Computed values

Sn₄HfS₄Se₆ (P3m1) (+2% biaxial strain in the (0001) plane, other dimensions held) was studied in r2SCAN+D3(BJ), where its average nearest-neighbour interatomic distance equals 2.660 Å, its shortest Se–neighbor distance in the first coordination shell equals 2.695 Å and its longest Se bond length in the first coordination shell equals 2.713 Å.